1. Ag15Pt (P-6m2, No. 187): GFN1-xTB (tight binding) frequency of the lowest Γ-point optical mode (negative values denote imaginary frequencies) 43.69 1/cm
2. tungsten diarsenide (I4/mcm, No. 140): rev-vdW-DF2 frequency of the lowest Γ-point optical mode (negative values denote imaginary frequencies) 86.89 1/cm
3. magnesium metagermanate (Pbca, No. 61), ε_biax = -2.25% in the (001) plane: DFT-PBEsol frequency of the lowest Γ-point optical mode (negative values denote imaginary frequencies) 54.66 1/cm
4. Zn3Pt2La (P6/mmm, No. 191): PET-OMat-S (machine-learned potential) frequency of the lowest Γ-point optical mode (negative values denote imaginary frequencies) 78.86 1/cm
5. GaIn5Te8 (I-4, No. 82): MACE-MPA-0 (machine-learned potential) frequency of the lowest Γ-point optical mode (negative values denote imaginary frequencies) 25.24 1/cm
6. NiSn2SrF8 (P2/m, No. 10): MACE-MPA-0 (machine-learned potential) frequency of the lowest Γ-point optical mode (negative values denote imaginary frequencies) -126.3 1/cm
7. cubic titanium trialuminide, -3% [110] uniaxial strain, lateral dimensions fixed: DFT (r2SCAN) frequency of the lowest Γ-point optical mode (negative values denote imaginary frequencies) 278.5 1/cm
8. lutetium (P6_3/mmc, No. 194), ε_[11-20] = -0.75%, uniaxial: DFT-PBEsol frequency of the lowest Γ-point optical mode (negative values denote imaginary frequencies) 71.99 1/cm
9. C20H20AsF6O4S12 (P-1, No. 2), at 1 GPa: r²SCAN+D3(BJ) frequency of the lowest Γ-point optical mode (negative values denote imaginary frequencies) 40.56 1/cm
10. Au7Cu (I4/mmm): SevenNet-l3i5 (machine-learned potential) frequency of the lowest Γ-point optical mode (negative values denote imaginary frequencies) 44.96 1/cm
11. Sn2Cu3Pd3 (Pmmm, No. 47): DFT-PBEsol frequency of the lowest Γ-point optical mode (negative values denote imaginary frequencies) 76.37 1/cm
12. AgRbC2N2 (R-3m, No. 166): DFT-PBEsol frequency of the lowest Γ-point optical mode (negative values denote imaginary frequencies) 43.67 1/cm, strong-absorption onset (α = 10 μm⁻¹) 3.853 eV, reflectivity at 589 nm 6.326 %, 589 nm refractive index 1.672, optical constant k at λ = 589 nm 0.000, 193 nm refractive index 2.018